We ran DFT (r2SCAN) on neutral H at an interstitial site in Ba3Cu2Rb2S10Sb2 [C2/m] (38-atom cell, from the pure elements) and found that its energy of formation is 0.63 eV.

When a neutral Rh vacancy defect in AuMg4PtRh2 [R-3m] (32-atom cell, from the pure elements) is calculated with DFT (PBEsol), the energy of formation is 0.83 eV.

We ran PET-MAD-S 1.6 (machine-learned potential) on a neutral P antisite on the Sb site (site 3 of 4) in Ga4InPSb4 [R3m] (30-atom cell, from the pure elements) and found that its energy of formation is -0.18 eV.

We ran MACE-MPA-0 (machine-learned potential) on a neutral Ba vacancy defect (site 2 of 2) in Ba3CaIr2O9 [P-3m1] (30-atom cell, from the pure elements) and found that its energy of formation is 6.27 eV.

We ran DFT (r2SCAN) on a neutral Ni vacancy defect in NiO6Sr2Ta [I4/m] (40-atom cell, from the pure elements) and found that its energy of formation is 6.06 eV.

We ran DFT (PBEsol) on a neutral Bi vacancy defect in As2BiY3 [P-3m1] (24-atom cell, from the pure elements) and found that its energy of formation is 2.31 eV.

When a neutral Sr vacancy in SrCu2Se2 [P-3m1] (45-atom cell, from the pure elements) is calculated with MACE-MPA-0+D3(BJ) (machine-learned potential), the energy of formation is 3.61 eV.

We ran r²SCAN+D3(BJ) on a neutral In vacancy defect in ordered In0.5Ga0.5P [R-3m] (32-atom cell, from the pure elements) and found that its energy of formation is 2.65 eV.

When a neutral O vacancy defect (3-fold site) in LaNbO8Zr2 [C2] (24-atom cell, from the pure elements) is calculated with DFT (PBEsol), the energy of formation is 5.00 eV.

When a neutral Cu vacancy (next to 8 Cu, 2 Pd and 2 Pt) in PtPdCu6 [P4/mmm] (32-atom cell, from the pure elements) is calculated with r²SCAN+SOC (remark: doubtful: it includes the strain energy of another functional's geometry), the energy of formation is 1.31 eV.

We ran DFT (r2SCAN) on a neutral vanadium antisite on the Zn site in Hf2VZn [P4/mmm] (32-atom cell, from the pure elements) (remark: doubtful: the cells may be in different spin or electronic states, so their differences needn't come from the stated change) and found that its energy of formation is -2.01 eV.

We ran SevenNet-0+D3(BJ) (machine-learned potential) on a neutral Hf vacancy defect in ordered Hf0.5Zr0.5Zn [P4/mmm] (32-atom cell, from the pure elements) and found that its energy of formation is 2.21 eV.